scheelite-type SrMoO$_{4}$ in I4$_{1}$/a, tetragonal, vacancy on the O sublattice ($\mathrm{V_{O}}$) by r²SCAN with HSE06 band edges (remark: further charges may be stable) => zero-phonon line energy E$_{ZPL}$ for capture of an electron by the defect with charge +2 2.90 eV, lattice reorganization energy λ (e⁻ capture, initial q = +2) 1.37 eV, average vibrational quantum for electron capture by a centre of charge +2 52 meV, lower-bound Huang-Rhys factor for capture of an electron by the defect with charge +2 26.4, configuration-coordinate crossing-point barrier for electron capture by the +2 charge state 0.43 eV, luminescence peak if a centre of charge +2 captures an electron radiatively 1.53 eV
Lu4Zr3O12 in P1, Cl on O's site, site 1a at 0.47 0.63 0.18, in the growth that favours it most by r²SCAN with HSE06 band edges => formation energy (charge +1, Fermi level at VBM) -1.98 eV, formation energy (charge -1, Fermi level at VBM) 7.71 eV
α-TeO$_{2}$, N atom occupying an O lattice site ($\mathrm{N_{O}}$), at the defect's most favorable μ limit by r²SCAN with HSE06 band edges => ΔH$_{f}$ (E$_{F}$ = E$_{VBM}$ + E$_{g}$/2) 3.00 eV
Bi2CuO4 in P4/ncc, (001) surface, ending in CuO4 over 4 Bi by r2SCAN => E$_{surf}$ 0.48 J/m²